Calculated properties

Task: estimate the PBEsol result for SrLa3As3S (P-6m2).
Answer: energy of formation -1.36 eV/atom